monoclinic InAu2Mg3Ge3 (space group No. 8); DFT (LDA) (remark: doubtful: it includes the strain energy of another functional's geometry); energy of mixing from Mg3Au2Ge4 and Mg3Au2In4 in the C2/m structure: 2.942 meV/atom
monoclinic In2Au2Mg3Ge2 (space group No. 8); DFT-PBEsol (remark: doubtful: the cell and its end members may not have kept one structure); energy of mixing from Mg3Au2Ge4 and Mg3Au2In4 in the C2/m structure: 10.04 meV/atom